First-principles data

Compound & Symmetry & Theory & Result \\
\hline
Sc7PS5 & Cmcm, #63 & DFT-r2SCAN & first-neighbor distance r(Sc–S) 2.49 Å; first-neighbor distance r(Sc–P) 2.61 Å \\
MoWNb & P3m1, #156 & DFT-r2SCAN & first-neighbor distance r(W–Mo) 2.76 Å; first-neighbor distance r(Nb–Mo) 2.77 Å \\
Ca2FePdN & P4/mmm & DFT-r2SCAN & 450 nm reflectance 50 %; 550 nm reflectance 55 %; 633 nm reflectance 54 %; 650 nm reflectance 54 % \\
Rb2Li2CeO4 & C2/m & r2SCAN shifted to the HSE06 gap & long-wavelength refractive index 1.82; high-frequency dielectric constant ε∞ 3.32; index of refraction at 589 nm 1.86; static electronic birefringence 0.095; birefringence at 589 nm 0.108; reciprocal dispersive power 30 \\